First-principles data

[HSE06] cubic BaZrO3 (Pm-3m), +2% biaxial strain in the (111) plane: theoretical minimum direct band gap = 4.593 eV; vs experiment: unstrained BaZrO3 (cubic perovskite, Pm-3m): smallest direct gap = 5.3 eV (Gamma-Gamma)